| formula | space group | system | method | result |
|---|---|---|---|---|
| Tl2Ag2Mo9Se11 | C2/c, No. 15 | temperature: 300 | Boltzmann equation in r2SCAN | r2SCAN average phonon linewidth-to-frequency ratio at 300 K 5.2 %; relative coherence contribution to the lattice thermal conductivity at 300 K (r2SCAN) 57 % |
| Zr3ON(0001) slab | R-3, No. 148 | - | r2SCAN | surface energy 1.79 J m-2 |
| Na5Mn2AlF12 | P2_1/c, No. 14 | - | a learned potential, harmonic, on a structure that the potential relaxed and DFT didn't | lowest Γ-point optical phonon frequency from a machine-learned potential (negative if imaginary) 54 cm⁻¹; MLIP highest zone-center phonon frequency without the non-analytical correction 639 cm⁻¹; lowest phonon frequency at cell-doubling wavevectors from a machine-learning potential (negative if imaginary) 42 cm⁻¹; highest phonon frequency from a machine-learned interatomic potential 664 cm⁻¹; first phononic band gap edge ratio from a machine-learned interatomic potential (upper/lower, 1 when there is no gap) 1.08; MLIP zero-point energy E_ZPE 48.6 meV atom⁻¹ |
| Hf2SeS2 | P3m1, No. 156 | - | vdW-DF-cx | magnetic moment 0.00 μ_B/atom |
| Na2Cd3SnO6 | P3_112, No. 151 | temperature: 300 | HSE06 | lattice thermal conductivity along the c axis at 300 K (BTE, HSE06) 1.32 W m⁻¹ K⁻¹ |
| LiSrAl2 | Cmcm | spin-orbit: if heavy | r2SCAN | ρ(300 K) for 8 nm × 8 nm wire (r2SCAN, SOC-corrected where applicable) 52.4 μΩ-cm |
| TlYS4 | I4/mcm, No. 140 | - | r2SCAN+rVV10 | magnetic moment 0.00 μ_B/atom |
| CuGaAl | F-43m, No. 216 | - | r2SCAN, from the optical spectrum | intraband plasma frequency 8.42 eV |
| NiAu2O4 | R-3m, No. 166 | temperature: 300, grain: 50 | Boltzmann equation in PET-OMat, on a structure that the potential relaxed and DFT didn't | fractional contribution of the wave-like channel to κ_ph at T = 300 K from the BTE using a machine-learning potential (MLP) 7.20 %; fraction of the scattering of heat-carrying phonons arising from four-phonon (4ph) processes at 300 K in a Boltzmann transport calculation with a machine learning interatomic potential (MLIP) 20.2 %; phonon mean free path at 50% cumulative lattice thermal conductivity at 300 K (BTE, machine-learning potential) 18.7 nm; phonon thermal conductivity along a at 300 K from the BTE with MLIP force constants 4.36 W m⁻¹ K⁻¹; phononic thermal conductivity κ_ph parallel to the crystallographic b axis at 300 K from the BTE with a machine learning potential (MLP) 4.36 W m⁻¹ K⁻¹; phonon thermal conductivity along the c axis at 300 K from the BTE with an ML potential 1.89 W m⁻¹ K⁻¹ |
| ordered In0.25Al0.75Sb | P-43m, No. 215 | - | perturbation theory (r2SCAN) | AMSET input high-frequency relative permittivity 11.0 |
| Zn3In2As2Se2S | Imm2 | - | r2SCAN | density 5.23 g/cm^3; atomisation energy per atom 2.94 eV/atom |
| In5Nb11O30 | R3m, No. 160 | - | Meep, on r2SCAN with the gap of HSE06 | ER of the wire-grid polarizer (WGP) at 248 nm 38.9 dB; transmission of the wire grid at 248 nm 41 % |